Computed values

DFT-r2SCAN gives Ta2GeSi3 [C2] a mean Ta-site bond distance (CN = 10) of 2.746 Å.